First-principles data

Task: estimate the r²SCAN on HSE06 geometries result for a Mg dopant on a Si site in alpha-quartz SiO₂ (charge -1, spin 1/2, about C1 symmetry, nucleus: Mg with 4 O at 1.84 to 2.01 Å, part of the defect, 2.01 Å from the atom with the most spin) (remark: HSE06, which gave the structure, may spread the hole too far; the isotropic part lacks core polarization).
Answer: isotropic part of the ²⁵Mg hyperfine tensor 3.37 MHz and anisotropic ²⁵Mg hyperfine coupling constant b (A∥ = a + 2b) -0.11 MHz

Task: estimate the PBEsol on HSE06 geometries result for the H–H complex (Hᵢ–Hᵢ) in MgO (charge +1, spin 1/2, about D2h symmetry, nucleus: Mg with 6 O at 2.06 to 2.14 Å and 1 H at 2.31 Å, 2.14 Å from the atom with the most spin, mean of 4 alike) (remark: this charge is never the stable one; the isotropic part lacks core polarization).
Answer: isotropic part of the ²⁵Mg hyperfine tensor 0.83 MHz and anisotropic ²⁵Mg hyperfine coupling constant b (A∥ = a + 2b) -0.15 MHz